Calculated properties

rev-vdW-DF2 predicts that Ru(C2H5)Cp(CO)2 adsorbed on Ru(0001) precovered with 7.5 O per nm² (periodic surface cell of 1.59 square nanometres) (remark: an adsorbed state may be short-lived) has a minimum Ru-Ru bond length between adsorbate and surface of 2.85 Å, a closest C(ads)–Ru(surf) contact of 2.19 Å, a closest O(ads)–Ru(surf) contact of 2.13 Å, a longest Ru-C bond length in the adsorbate of 2.32 Å, a longest C-C bond length in the adsorbate of 1.51 Å and a carbon–oxygen bond length in the adsorbate of 1.25 Å.